Simulation summary

* Nb3V8Al (space group P3m1), neutral antisite Al on the Nb sublattice (next to 4 Nb and 12 V), relative to the pure elements, supercell of 36 atoms: PBEsol ΔEf 0.27 eV
* MgIr2Sn2 (space group Pmmn), neutral Mg monovacancy, relative to the pure elements, supercell of 30 atoms: SevenNet-l3i5 (machine-learned potential) ΔEf 2.20 eV